We ran r²SCAN-D4/SMD//B3LYP-D4 with no outer waters on the binding of C4H6O6 to [VO(OH)3] in water to give [VO(C4H4O6)(OH)(H2O)2] (ligand, in any protonation state: L-tartrate) (remark: not checked against measurements, and ωB97M-V/SMD's mean absolute error on binding constants is 9.3 log units) and found that its decadic logarithm of Keq at 25 °C is 0.0.
When the aqueous equilibrium [MoO3(C3H2O4)(H2O)]²⁻ + C3H4O4 ⇌ [MoO2(C3H2O4)(C3H3O4)(OH)]²⁻ + H2O (ligand, in any protonation state: malonate) is calculated with ωB97M-V/SMD//B3LYP-D4 with 12 explicit outer waters (remark: not checked against measurements, and ωB97M-V/SMD's mean absolute error on binding constants is 2.5 log units), the decadic logarithm of Keq at 25 °C is -2.2 and the standard Gibbs energy of reaction (ΔrG°) at 25 °C is 12.3 kJ mol⁻¹.
We ran ωB97M-V/SMD//B3LYP-D4 with 12 explicit outer waters on the formation of [Hf(C6H6NO6)(OH)(H2O)3] from [Hf(OH)4(H2O)2] and C6H9NO6 in aqueous solution with release of 2 H2O (ligand, in any protonation state: nitrilotriacetate) (remark: not checked against measurements, and ωB97M-V/SMD's mean absolute error on binding constants is 2.5 log units; a structure keeps a stray imaginary mode) and found that its decadic logarithm of Keq at 25 °C is 18.6 and its standard Gibbs energy of reaction (ΔrG°) at 25 °C is -106.4 kJ mol⁻¹.
We ran ωB97M-V/SMD//B3LYP-D4 with 12 explicit outer waters on the aqueous equilibrium [Ti(H3SiO4)(OH)5]²⁻ + H4SiO4 ⇌ [TiO(H3SiO4)2(OH)2]²⁻ + 2 H2O (ligand, in any protonation state: silicate) (remark: not checked against measurements, and ωB97M-V/SMD's mean absolute error on binding constants is 2.5 log units) and found that its decadic logarithm of Keq at 25 °C is 1.1 and its standard Gibbs energy of reaction (ΔrG°) at 25 °C is -6.5 kJ mol⁻¹.
We ran ωB97M-V/C-PCM//B3LYP-D4 with no outer waters on the formation of [WO2(C6H5O3)(OH)2]⁻ from [WO3(OH)]⁻ and C6H6O3 in water (ligand, in any protonation state: maltolate) (remark: not checked against measurements, and ωB97M-V/SMD's mean absolute error on binding constants is 9.3 log units) and found that its decadic logarithm of Keq at 25 °C is 5.2.
When the reaction [NbO(C2H4NO2)(OH)2(H2O)] + C2H5NO2 ⇌ [NbO(C2H4NO2)(C2H5NO2)(OH)2] + H2O in aqueous solution (ligand, in any protonation state: glycinate) is calculated with ωB97M-V/SMD//B3LYP-D4 with 12 explicit outer waters (remark: not checked against measurements, and ωB97M-V/SMD's mean absolute error on binding constants is 2.5 log units), the decadic logarithm of Keq at 25 °C is 2.3 and the standard Gibbs energy of reaction (ΔrG°) at 25 °C is -13.4 kJ mol⁻¹.
When the formation of [WO2(C7H4O3)(OH)(H2O)]⁻ from [WO3(OH)]⁻ and C7H6O3 in water (ligand, in any protonation state: salicylate) is calculated with ωB97M-V/SMD//B3LYP-D4 with no outer waters (remark: not checked against measurements, and ωB97M-V/SMD's mean absolute error on binding constants is 9.3 log units), the decadic logarithm of Keq at 25 °C is 1.9 and the standard Gibbs energy of reaction (ΔrG°) at 25 °C is -11.0 kJ mol⁻¹.
We ran ωB97M-V/SMD//B3LYP-D4 with 12 explicit outer waters on the formation of [Ge(H3SiO4)2(OH)3(H2O)]⁻ from [Ge(H3SiO4)(OH)4]⁻ and H4SiO4 in water (ligand, in any protonation state: silicate) (remark: not checked against measurements, and ωB97M-V/SMD's mean absolute error on binding constants is 2.5 log units) and found that its decadic logarithm of Keq at 25 °C is 0.7 and its standard Gibbs energy of reaction (ΔrG°) at 25 °C is -4.0 kJ mol⁻¹.
When the reaction [Zr(OH)4(H2O)2] + C8H6O4 ⇌ [Zr(C8H4O4)(OH)2(H2O)3] + H2O in aqueous solution (ligand, in any protonation state: phthalate) is calculated with PBE0-D3(BJ)/SMD//B3LYP-D4 with no outer waters (remark: not checked against measurements, and ωB97M-V/SMD's mean absolute error on binding constants is 9.3 log units), the decadic logarithm of Keq at 25 °C is 7.5.
When the reaction [Zr(OH)4(H2O)2] + C6H6O ⇌ [Zr(C6H5O)(OH)3(H2O)2] + H2O in aqueous solution (ligand, in any protonation state: phenolate) is calculated with PBE0-D3(BJ)/SMD//B3LYP-D4 with 12 explicit outer waters (remark: not checked against measurements, and ωB97M-V/SMD's mean absolute error on binding constants is 2.5 log units), the decadic logarithm of Keq at 25 °C is 3.3.